First-principles data

compound	space group	system	theory	remark	result
NiCu<sub>3</sub>Al<sub>2</sub>	P3m1	-	HSE	-	average DOS within approximately ±0.4 eV of the Fermi level 0.324 states/eV per atom
ordered Si<sub>0.5</sub>Sn<sub>0.5</sub>	P4<sub>3</sub>22	(001) surface, 8.9 Å film, hydrogen-capped	r²SCAN	-	ionisation energy 5.10 eV
CoPt2Ni2Si4	P3m1	(11-20) surface, 7.8 Å film	vdW-DF2	-	average DOS within approximately ±0.2 eV of the Fermi level 0.636 states/eV per atom
AlB2-type ZrB2	P6/mmm	-	WC	-	average DOS within approximately ±0.4 eV of the Fermi level 0.102 states/eV per atom
Mg3CdSe4	P-43m	neutral Cd vacancy, 32-atom cell, from the pure elements	r²SCAN	-	defect formation enthalpy ΔH<sub>f</sub> 4.37 eV
AgHg<sub>2</sub>InSe<sub>4</sub>	I-42m	-	r²SCAN	-	formation energy per atom -0.39 eV/atom
Ti<sub>3</sub>WCo<sub>2</sub>	P4/mmm	-	WC	-	average DOS within approximately ±0.4 eV of the Fermi level 0.953 states/eV per atom
Fe<sub>3</sub>Al<sub>2</sub>	Fdd2	(100) surface, 4.3 Å film	HISS	doubtful: the cell's symmetry or starting geometry may have kept it from a lower structure	work function Φ 4.32 eV
Y<sub>2</sub>CBr<sub>2</sub>	R-3m	sheet, 3 layers	TASK	-	calculated band gap 1.68 eV
Au<sub>4</sub>LiPd<sub>2</sub>	Immm	-	PET-MAD-S 1.6 (machine-learned potential)	-	transverse elastic wave velocity in the polycrystal 1.400 km/s; Debye temperature from elastic constants 185.9 K
Ga<sub>13</sub>CN	R3m	-	HSE	-	formation energy per atom 0.10 eV/atom
Mg<sub>3</sub>Sc<sub>4</sub>Al	P4/mmm	-	PET-MAD-S 1.6 (machine-learned potential)	without LO-TO splitting	maximum zone-center phonon frequency (no LO-TO splitting) 279 1/cm